Calculated properties

According to TASK, a regular As-As bond with added 2 F near the interface of Al2O3 on As-terminated In0.5Ga0.5As(001) (1.2 Å into the In0.5Ga0.5As from interface 1, the upper As-terminated (001) face of In0.5Ga0.5As against Al2O3) (remark: one site in one model; the passivant doesn't stay bonded at the defect; the defect moves or rebonds away from this site; includes a wider rearrangement of the stack; the same calculation in HSE06 missed its lab check) has a (0/-2) charge transition level above the VBM of In₀.₅Ga₀.₅As of 0.40 eV. At the binary-encounter-Bethe (BEB) theory on G0W0 levels//ωB97X-D3(BJ) level, gaseous AlF2 (name: aluminium difluoride) (remark: this method missed its lab check) shows a maximum total electron-impact ionization cross section of 4.94 Å². According to harmonic transition-state theory on r2SCAN+rVV10//rev-vdW-DF2, the surface reaction SiHSi_ads → SiH_ads + Si_ads on single-crystal Rh(100) (remark: the same calculation in rev-vdW-DF2 missed its lab check on barriers; an adsorbate has partly split) has a log₁₀ of the forward rate constant kf (s⁻¹) at 200 °C of 0.7, a log₁₀ of the forward rate constant kf (s⁻¹) at 300 °C of 2.9 and a log₁₀ of the forward rate constant kf (s⁻¹) at 400 °C of 4.4. According to RPBE on r2SCAN+rVV10 geometries, a wurtzite Al₀.₆₇Sc₀.₃₃N(0001) capacitor with short-circuited Mo(110) electrodes (8 cation planes thick, ordered alloy with zigzag chains of the rarer cation, bcc Mo strained to fit the film, single domain, with Ga in place of all the outermost cations at its top interface, polarized toward the top interface) (remark: not checked against measurements) has an out-of-plane electric field Ez inside the film (negative if antiparallel to P) of 5.7 MV/cm. At the r2SCAN+rVV10 level, MoCl5 adsorbed on fluorinated wurtzite ZnO(10-10), with 11.9 F per nm² (coverage 0.75 per nm², intact) (remark: partly dissociated, with a bond stretched by over 18%; the surface is metastable, as it has a lower form; at best metastable, as a reacted form is lower in r2SCAN+rVV10; a bond of the surface opens) shows a net atoms-in-molecules (Bader) charge on the adsorbate of -0.42 e, a VL shift upon adsorption of -0.19 eV and an absolute Hirshfeld spin moment of the adsorbate of 1.05 Bohr magnetons. At the LAK on r2SCAN geometries level, a Zn atom (bonded to 4 O; 3.95 Å from the defect) at interstitial H (charge -1; as H on metal; nearest metals In at 1.8 Å, In at 2.8 Å, Zn at 2.9 Å, Ga at 3.2 Å and In at 3.2 Å) in amorphous In-Ga-Zn oxide (In:Ga:Zn = 10:1:1) (remark: such values missed their lab check; a learned potential made the glass; usually not the lowest form at this charge; includes a lasting rearrangement of the glass) shows a nuclear quadrupole coupling constant C_Q of ⁶⁷Zn of 22.0 MHz. At the r2SCAN+rVV10 level, the ligand transfer F* + AlCl(CH3)2 → Cl* + AlF(CH3)2, which hands Cl to a top Zn atom (originally bonded to 5 F; already with 1 Cl in place of as many F) on ZnF₂ surface with (110) orientation (1.65 nm² surface cell) (remark: other bonds change too) shows a ZPE(TS) − ZPE(IS), with IS the start of the reaction path of 0.00 eV and a ZPE correction to the transition-state energy (vs. separated reactants) of 0.00 eV. According to DFT-r2SCAN, Ga on C's site in WC (P-6m2) has a Bader charge on Ga of -0.30 e, an atomic magnetic moment of gallium of 0 Bohr magnetons, a V_rel of 11.2 Å3, a d_min(Ga-W) of 2.33 Å and a d_min(Ga-C) of 2.85 Å. According to TASK on r2SCAN geometries, Hf-doped MgZnO₂ (Pmc2₁) with 3.12% of the Mg sites replaced by Hf (6.6×10²⁰ cm⁻³) (ordered alloy, neutral dopants in a periodic supercell, undoped r2SCAN lattice parameters, without SOC) (remark: not checked against measurements) has a dopant-induced energy shift of the lowest-lying state split from the valence-band edge of -0.047 eV, a Bloch spectral weight of the lowest level of the split VBM of 28 %, a doping-induced shift of the second-lowest sublevel of the split valence band edge of 0.027 eV and a spectral weight w of the second-lowest-lying state split from the VB edge of 57 %. According to ωB97M-V//ωB97X-D3(BJ), the homogeneous gas reaction in which ReCl₅ and SiH₂Cl₂ swap ligands to yield ReHCl₄ and SiHCl₃ (remark: not checked against measurements; strong spin-orbit coupling is left out) has a H(TS) − H(separated reactants) at 298 K on the triplet (S = 1) surface of 50.7 kJ mol⁻¹. At the DFT-HSE06 level, a substitutional cobalt impurity at the hafnium site (Co_Hf) in hafnium oxide (HfO₂) (No. 137) (remark: less sure for a partly filled d or f shell; the host's gap may be too narrow; this method missed its lab check) shows an E(-/5+) - E_VBM of 1.56 eV, an E_CBM - E(-/5+) of 4.78 eV, an E(2-/-) - E_VBM of 2.10 eV, an E_CBM - E(2-/-) of 4.24 eV, an E(4-/2-) - E_VBM of 5.53 eV and an E_CBM - E(4-/2-) of 0.81 eV. At the r2SCAN with semicore states level, the 102 O atoms in non-crystalline In–Ga–Zn oxide with [In]:[Ga]:[Zn] = 3:2:1 (quenched structure 4, no defects) (remark: such values missed their lab check; a learned potential made the glass) shows an all-site mean magnitude of C_Q (e²qQ/h) for ¹⁷O of 3.73 MHz, a mean absolute ¹⁷O quadrupolar coupling constant C_Q over the 46 sites coordinated by 3 metal atoms of 4.80 MHz and a mean absolute ¹⁷O quadrupolar coupling constant C_Q over the 55 sites coordinated by 4 metal atoms of 2.85 MHz.